{"compound": "Cs₃LaBi₂O₆", "space_group": "P-3m1", "method": "r2SCAN + SOC", "hole-band spin splitting [meV]": 0.00, "linear-in-k valence-band spin-splitting parameter [eV Å]": 0.00, "spin splitting ΔCB [meV]": 0.00, "spin-splitting parameter α of the conduction band [eV Å]": 0.00}
{"compound": "C₂₀H₂₄CdCl₂N₈", "space_group": "P-1", "method": "r2SCAN + SOC", "hole-band spin splitting [meV]": 0.00, "linear-in-k valence-band spin-splitting parameter [eV Å]": 0.00, "spin splitting ΔCB [meV]": 0.00, "spin-splitting parameter α of the conduction band [eV Å]": 0.00}
{"compound": "AlAsS₄", "space_group": "I-4", "method": "r2SCAN+rVV10", "average volume per atom [Å³/atom]": 23.4}
{"compound": "GdY3Ni4", "space_group": "Pm", "method": "r²SCAN", "Drude plasma frequency [eV]": 3.23, "rms band velocity at the Fermi level [×10⁵ m/s]": 3.40, "λ × ρ0 [×10⁻¹⁶ Ω m²]": 17.1, "plasma frequency along the direction where it is lowest [eV]": 2.59, "largest intraband plasma frequency [eV]": 3.54, "ρ × λ (best axis) [×10⁻¹⁶ Ω m²]": 14.4}